rev-vdW-DF2 predicts that benzotriazole adsorbed on TiN(111), with a full layer of O in the places of the next N (molecular adsorbate, areal density 1.08 nm⁻²) (remark: an idealized termination; a bond of the surface opens) has a minimum N-Ti distance between adsorbate N and surface Ti of 2.17 Å.
r²SCAN+rVV10 predicts that Sn(NMe2)4 adsorbed on bare anatase TiO2(101) (coverage 0.52 per nm², intact) has a minimum N-Ti distance between adsorbate N and surface Ti of 2.27 Å, a largest Sn-N bond length change upon adsorption of 0.121 Å, a largest C-N bond length change upon adsorption of 0.032 Å and a largest C-H bond length change upon adsorption of -0.012 Å.
rev-vdW-DF2 gives MeNH2 adsorbed on bare C54-TiSi2(001) (coverage 0.64 per nm², intact) (remark: the thin slab distorts; the surface is metastable, as it has a lower form) a minimum N-Ti distance between adsorbate N and surface Ti of 2.25 Å.